At the evGW@r2SCAN level, ordered GaP0.25As0.5Sb0.25 [P-4m2, #115] shows a computed VBM–CBM gap of 1.37 eV.

According to hybrid DFT (HSE06), CuBiSF2 (100) [Cmcm, #63] (thickness t = 7.7 Å) has a computed VBM–CBM gap of 3.44 eV.

According to hybrid DFT (HSE06), Sc4TiIn5 (110) [P4/mmm, #123] (thickness t = 6.6 Å) has a computed VBM–CBM gap of 0.00 eV.

At the hybrid DFT (HSE06) level, CrTiSiN (11-20) [R3m, #160] (thickness t = 5.8 Å) shows a computed VBM–CBM gap of 0.00 eV.

According to HSEsol, CaMgCu (100) [Pbcm, #57] (thickness t = 11.4 Å) has a computed VBM–CBM gap of 0.00 eV.

At the DFT (r2SCAN) level, the (100) surface of Mg3WRh4 [I4/mmm] (8.7 Å film) shows a computed VBM–CBM gap of 0.00 eV.

According to hybrid DFT (HSE06), the (001) surface of Si (silicon) [P2_1/m, #11] (H-passivated thin film, t = 15.7 Å) has a computed VBM–CBM gap of 0.88 eV. Measurements on bulk Si (Fd-3m) find a band gap of 1.11 eV (300 K).

At the hybrid DFT (HSE06) level, the (010) surface of Pb2HgS2I2 [C2/m] (11.1 Å film) shows a computed VBM–CBM gap of 3.01 eV.